Q: What does r2SCAN give for orthorhombic Au4Y3La3 (space group Amm2) (remark: elastically unstable)?
A: The stiffness coefficient c44 is -1.2 GPa, the stiffness coefficient c55 is 20.1 GPa and the stiffness coefficient c66 is 24.9 GPa.